α-PbO2-type O₂Sn (Pbcn), [010]–[100] shear strain: +5.4% by r2SCAN+D3(BJ)-ATM (remark: without LO-TO splitting) -> highest phonon wavenumber at q = 0 (without LO–TO splitting) 760 cm-1; vs measured: unstrained O2Sn (rutile, P42/mnm): highest zone-centre phonon = 782 cm⁻¹ (single crystal, B2g)